First-principles data

[PBEsol] Cu2HgSiSeTe3 (Cm), -3.6% uniaxial strain along [100], other dimensions held (remark: without LO-TO splitting): highest Γ-point phonon frequency = 385 cm⁻¹
[r2SCAN] Nb2O5 (C2/m), uniaxial ε_[100] = +1.6%, ε⊥ = 0 (remark: without LO-TO splitting): highest Γ-point phonon frequency = 954 cm⁻¹; vs lab value: unstrained Nb2O5 (N, C2/m): highest zone-centre phonon 995 cm⁻¹ (298 K)
[r2SCAN] Pt4LaCa (Immm) (remark: without LO-TO splitting): highest Γ-point phonon frequency = 193 cm⁻¹
[PET-OMat-S (machine-learned potential)] Ni2ScP2 (I4/mmm) (remark: without LO-TO splitting): highest Γ-point phonon frequency = 471 cm⁻¹